Computed values

Ga2O3 (amorphous), Ga atom (with a share of the trapped electrons; neighbours O at 1.88, 1.94 and 1.94 Å; nearest metal Ga at 2.41 Å; 3.41 Å from the defect) at interstitial H (charge -1; as a hydroxyl; nearest metals Ga at 2.4 Å, Ga at 2.5 Å, Ga at 2.7 Å, Ga at 3.3 Å and Ga at 3.3 Å) by r2SCAN ΔSCF (remark: not checked against measurements; a learned potential made the glass; metals trap two of the electrons; includes a lasting rearrangement of the glass; without the cell's charged background, about 0.2 eV higher per unit of positive charge) -> Ga 2p chemical shift in binding energy, referenced to the average of all Ga sites in the defect-free film -0.73 eV